Computed values

initially bare β-Si3N4(10-10), after adsorbing 6.8 HF per nm², 1.32 nm² cell
functional: r2SCAN+rVV10
remark: a rebuilt layer, which a real surface needn't reach
mean Bader charge before the modification (surface Si bonded to 1 F of the added atoms): 3.13 e
mean Bader charge after the modification (surface Si bonded to 1 F of the added atoms): 3.26 e
mean length of the intact back bonds to N before the modification (surface Si bonded to 1 F of the added atoms): 1.698 Å
mean length of the intact back bonds to N after the modification (surface Si bonded to 1 F of the added atoms): 1.720 Å

initially bare bixbyite In2O3(111), after replacing 1.7 O per nm² by S, 1.78 nm^2 surface supercell
functional: r2SCAN+rVV10
mean Bader charge before the modification (surface In bonded to 1 S of the added atoms): 1.91 e
mean Bader charge after the modification (surface In bonded to 1 S of the added atoms): 1.80 e
mean length of the intact back bonds to O before the modification (surface In bonded to 1 S of the added atoms): 2.185 Å
mean length of the intact back bonds to O after the modification (surface In bonded to 1 S of the added atoms): 2.176 Å

hydroxylated (0001) surface of α-Al2O3, carrying 15.3 bridging OH per nm², with 4.4 HF per nm² adsorbed, 1.37 nm^2 surface supercell
functional: r2SCAN+rVV10
remark: a rebuilt layer, which a real surface needn't reach
mean Bader charge before the modification (surface Al bonded to 1 F of the added atoms): 2.60 e
mean Bader charge after the modification (surface Al bonded to 1 F of the added atoms): 2.60 e
mean length of the intact back bonds to O before the modification (surface Al bonded to 1 F of the added atoms): 1.898 Å
mean length of the intact back bonds to O after the modification (surface Al bonded to 1 F of the added atoms): 1.888 Å

Si0.5Ge0.5(100)-(2×1) bearing one H on each dimer atom, following adsorption of 4.9 HF per square nanometre, 1.23 nm^2 surface supercell
functional: r2SCAN+rVV10
remark: a rebuilt layer, which a real surface needn't reach; one random arrangement of the alloy
mean Bader charge before the modification (surface Ge bonded to 1 H of the added atoms): -0.09 e
mean Bader charge after the modification (surface Ge bonded to 1 H of the added atoms): 0.26 e
mean length of the intact back bonds to Ge, Si before the modification (surface Ge bonded to 1 H of the added atoms): 2.426 Å
mean length of the intact back bonds to Ge, Si after the modification (surface Ge bonded to 1 H of the added atoms): 2.401 Å